r2SCAN+rVV10 predicts that Sr2Cu2CoO2Se2 (I4/mmm, No. 139) has a theoretical band gap E_g of 1.3 eV.

r2SCAN+rVV10 gives Mg3Al2S6 (R3, No. 146) an average volume per atom of 23 Å^3/atom.

r2SCAN+rVV10 predicts that CdZnS2 (P-4m2, No. 115) has a net magnetization of 0.0 μB per atom.

r2SCAN+U gives Mn3Sn(PO4)4 (Pm, No. 6) an average volume per atom of 12 Å^3/atom.

r2SCAN+U predicts that NiO2 (R-3m) has a ρ of 4.89 g/cc and an energy relative to the most stable decomposition products of 144 meV/atom.

DFT-r2SCAN predicts that the (111) surface of La12Ni6Pb (Im-3) (no spin) has a γ_surf of 0.8 J m-2.

DFT-HSE06 gives NiAs2O6 (P-31m, No. 162) a phonon mean free path at 50% cumulative lattice thermal conductivity at 300 K (BTE, HSE06) of 50.0 nm and a proportion of heat-carrying phonon scattering due to 4-phonon interactions at 300 K (Peierls-Boltzmann equation, HSE06 hybrid functional) of 5.0 %.

DFT-HSE06 predicts that Ca2Mn3O8 (C2/m) has a theoretical band gap E_g of 3.5 eV.